First-principles data

formula & space group & method & result \\
\hline
SrZr$_3$CS$_5$ & Pbam & r²SCAN & volume 21 Å³ per atom \\
GeSi$_2$Te$_5$ & C2/m & r²SCAN+rVV10 & formation energy 0.1 eV per atom \\